Simulation summary

According to r2SCAN on HSE06 geometries, the silicon-vacancy pair (Si(Ga)–v(P)) in gallium monophosphide (charge +1, spin 1/2, about Cs symmetry, nucleus: Ga with 4 P at 2.35 to 2.39 Å, 3.91 Å from the atom with the most spin, mean of 2 alike) (remark: this charge is never the stable one) has a net unpaired spin inside the atomic Voronoi polyhedron of 0.024 electrons.
At the r2SCAN+rVV10 level, the reaction P(SiH3)3(g) + Cl* → P(SiH3)2* + SiH3Cl(g) (exchange with a surface group; the two bonds swap partners) at a surface Sn atom next to Ge on chlorine-terminated Ge(001)-2×1 surface (2.56 nm² slab cell) (remark: not checked against measurements) shows a forward reaction barrier from the adsorbed state of 0.75 eV, a TS energy vs. separated reactants of 0.20 eV, a ΔE‡_rev (adsorbed products) of 0.73 eV and an overall energy barrier including desorption (largest rise from any state to a later one) of 0.75 eV.
According to PBEsol, the band of the rock of CH3 bonded to N (the 2nd highest in wavenumber of 3 such; 3 modes per cell) at the reacting site after the step Ge-H* + Hf(NMe2)4 → Ge-Hf(NMe2)3* + HNMe2 on hydrogen-terminated germanium (100)-(2×1) with one hydrogen atom at each end of every dimer (lateral cell size 1.3 nm²) (remark: not checked against measurements; the product may have lower forms) has an infrared band strength per cell for out-of-plane polarisation of 4.2 km/mol.
According to rev-vdW-DF2//r2SCAN+rVV10, the reaction O-Hf(NEtMe)3* + O → O-HfO(NEtMe)2* + NEtMe (ligand's substitution by a radical; following O-H* + Hf(NEtMe)4 → O-Hf(NEtMe)3* + HNEtMe; the grafted Hf is bonded to two O of the surface) on monoclinic HfO₂(-111) with hydroxyl coverages of 2.3 OH/nm² (terminal) and 2.3 OH/nm² (bridging) (1.31 nm² slab cell) (remark: not checked against measurements) has an energy of reaction between isolated reactants and isolated products of -2.79 eV and an energy of reaction from isolated reactants to isolated products, at the best site identified of -2.82 eV.
At the PBEsol on rescaled r2SCAN geometries level, cleavage through a sheet of Fe on Ru sites in the (0001) plane of Ru in P63/mmc (3.95 Fe per nm² or 1 per 4 primitive cells of the plane, neutral cell, cut between atomic planes 2.13 Å apart) (remark: not checked against measurements; may be of another magnetic state) shows a change in the work of rigid separation from the pure host value, per iron atom of -0.24 eV, a rigid-block cohesive strength estimated at the separation of maximum traction in r2SCAN of 40.9 GPa and a relative change in maximum cleavage stress with respect to the pristine crystal, estimated at the separation where the r²SCAN traction peaks of -2.9 %.
According to harmonic transition-state theory on r2SCAN+rVV10//rev-vdW-DF2, the reaction Ni(dmap)2* → Ni(CH3N(CH3)CH2C(CH3)O)(dmap)* + H* on Al/Ni-terminated NiAl(110) precovered with 11.0 H per nm² (1.64 nm² cell, dmap: 1-dimethylamino-2-propoxide) (remark: the same calculation in rev-vdW-DF2 missed its lab check on clean surfaces' barriers; the saddle has no imaginary mode on a rigid slab; may be too fast, as any rise to the separated fragments isn't counted) has a decadic logarithm of the forward rate coefficient in s⁻¹ at 200 °C of -6.9, a decadic logarithm of the forward rate coefficient in s⁻¹ at 300 °C of -3.6 and a decadic logarithm of the forward rate coefficient in s⁻¹ at 400 °C of -1.3.
At the r2SCAN level, interstitial B at the coincidence interface of tetragonal MoSi2(110) with N-terminated wurtzite AlN(000-1) (one solute atom per 0.71 nm², matched at 4:9 surface cells, rotated by 0.1°, AlN strained by -2.8% and -3.1%) (remark: not checked against measurements; an idealized interface, with no sites tried inside the AlN; the fracture surfaces are metastable; the conductor would break within itself first; includes a transfer of charge that parted faces wouldn't have) shows an energy to move a solute from an interstitial site in bulk MoSi₂ to the AlN fracture surface (negative if bound) of -6.24 eV.
At the HSE06 on r2SCAN+rVV10 geometries level, Ce-doped monoclinic Hf₀.₅Zr₀.₅O₂ (P21/c) with 12.5% of cation sites substituted (epitaxially strained to the (001) plane of the polar phase at 0% biaxial strain, in its own lowest-energy orientation, single Hf₁₄Zr₁₄Ce₄O₆₄ SQS) (remark: not checked against measurements) shows a total energy difference with respect to the Pca2_1 ferroelectric film of -29.4 meV per formula unit.
According to r2SCAN+rVV10, a CuInP₂S₆-type monolayer of CuAlP₂Se₆ (with no polar displacement, on its own relaxed lattice) (remark: not checked against measurements) has a total energy referenced to the polar configuration of 35.15 meV per 10-atom cell.
According to r2SCAN+rVV10, La:HfO₂, monoclinic P21/c, with 12.5% of the cations replaced by La filling adjacent cation planes one by one perpendicular to the polar-phase a axis, and compensating vacancies on 3.12% of the O sites (Hf₂₈La₄O₆₂ periodic cell, no epitaxial constraint, relaxed lattice) has an effective coordination number of lanthanum of 6.3, an average bond length of La of 2.404 Å, an effective coordination number of hafnium of 6.4, an average bond length of Hf of 2.119 Å, an effective coordination number of oxygen of 3.2 and an average bond length of O of 2.133 Å.
At the rev-vdW-DF2 level, the band of the symmetric C-H stretch of CH3 bonded to O (the higher in wavenumber of 2 such; one mode per cell) at the reacting site after the step O-H* + O-Hf(OMe)3* → (O)2Hf(OMe)2* + MeOH (earlier: Hf(OMe)4 monomer binds at O-H and loses OMe as MeOH) on amorphous SiO₂ with a surface OH density of 4.1 nm⁻² (lateral cell size 1.5 nm²) (remark: not checked against measurements; one small patch, and a learned potential made the glass; the product may have lower forms) shows an infrared band strength per cell for out-of-plane polarisation of 61 km/mol.
According to ωB97M-V//ωB97X-D3(BJ), the gas-phase dissociation AsMe2(SiMe3)⁺ → AsMe2⁺ + SiMe3 (remark: not checked against measurements) has a fragmentation energy at 0 K of 3.34 eV.
According to LAK on r2SCAN geometries, a Ga atom (bonded to 3 O and 1 H; to 4 O without the defect; 1.73 Å from the defect) at an O vacancy holding two H (charge +2; as one H on metal and a hydroxyl; the missing O was bonded to 3 Ga; nearest metals Ga at 1.8 Å, Ga at 1.8 Å, Ga at 2.5 Å, Ga at 3.3 Å and Ga at 3.4 Å) in gallium zinc oxide (amorphous, 5 Ga per 1 Zn) (remark: such values missed their lab check; a learned potential made the glass) has a gallium-71 quadrupolar coupling C_Q of 26.3 MHz.
At the ωB97X-V level, the TS of the ligand exchange RuHF₄(g) + AlH₃(g) → RuH₂F₃(g) + AlH₂F(g) (quartet surface) shows a bond-forming Al···F distance of 1.73 Å and a Mayer bond order of the forming Al-F bond of 0.73.
At the HSE06 level, oxygen interstitial defect in amorphous In-Ga-Zn oxide of metal composition In:Ga:Zn = 1:1:4 (remark: a learned potential made the glass; not checked against measurements; it may sooner change its charge at most sites; a lower hop is often missed) shows a standard deviation over sites of the lowest single-hop barrier (charge 0, the O-O bond passes to another pair of O) of 0.35 eV.
At the r2SCAN+rVV10//rev-vdW-DF2 level, the fragmentation of surface-bound Ta(CH₃)₃Cl₂ into surface-bound Ta(CH₃)₂Cl₂ and CH₃ on aluminum-terminated Al₃Ta(110) with 17.2 predeposited aluminum atoms per square nanometer (simulation cell of 1.4 nm² in the surface plane) (remark: the same calculation in rev-vdW-DF2 missed its lab check on clean surfaces' barriers; it binds differently on the clean surface; DFT didn't follow the whole path; the clean surface's value is doubtful) shows a transition-state energy relative to that on the clean surface, both referenced to the gas phase of 0.46 eV.